crystal	symmetry	case	method	remark	result
AuAg2	I4/mmm	neutral Au vacancy, 27-atom cell	DFT-LDA	-	density of states within about 0.4 eV of the Fermi level 0.258 states/eV per atom
AlLi$_2$BS$_4$	#82	-	r2SCAN+D3(BJ)	-	calculated widest gap near the Fermi level 3.438 eV; calculated gap between filled and empty levels 3.438 eV
Mo$_2$WTaS$_8$	#6	neutral Mo antisite on the S site (site 5 of 8), 24-atom simulation cell	vdW-DF-cx	-	density of states within about 0.4 eV of the Fermi level 0.303 states/eV per atom
ordered Mg$_{0.5}$Hg$_{0.5}$S	#166	neutral Mg-site vacancy, 28-atom cell, μ$_i$ = μ$_i$(pure element)	GGA-PBEsol	-	formation energy 5.7 eV
Sc$_5$As$_4$Se	#12	-	r²SCAN	-	density of states within about 0.4 eV of the Fermi level 0.223 states/eV per atom
InBr2	Pnna	Ga substituting for In (4-fold site), 1 in 16	r²SCAN	-	lattice constant a 7.959 Å; lattice constant b 10.39 Å; lattice constant c 10.51 Å; mean distance from the doped site to its 4 nearest neighbours 2.348 Å; change in volume per atom -0.603 %
Fe11Si5	Pm-3m	-	HSE12	-	density of states within about 0.4 eV of the Fermi level 0.247 states/eV per atom; spin polarisation near the Fermi level -20.36 %; largest spin moment on one atom 3.198 μB
Ba$_6$SiGeO$_2$	#121	-	MACE-MPA-0 (machine-learned potential)	doubtful: the cell and its end members may not have kept one structure	energy of mixing from Ba3GeO and Ba3SiO in the I4/mcm structure -1.368 meV/atom
Ru4IrPtNi2Al8	Fmm2	-	GGA-PBEsol	-	density of states within about 0.4 eV of the Fermi level 0.293 states/eV per atom; energy of mixing from Ru2PtNiAl4 and Ru2IrNiAl4 in the Pmm2 structure 1.279 meV/atom
Al$_4$CuAg(11$\bar{2}$0) slab	#156	film thickness 8.5 Å	r²SCAN	doubtful	density of states within about 0.2 eV of the Fermi level 0.300 states/eV per atom
BaAg2HfSe4	I222	(001) surface, 4.2 Å film	rMS-RPBEl	-	electron affinity 3.0 eV
GdRbO$_2$(11$\bar{2}$0) slab	#166	film thickness 3.5 Å	GGA-PBEsol	-	calculated band gap 1.9 eV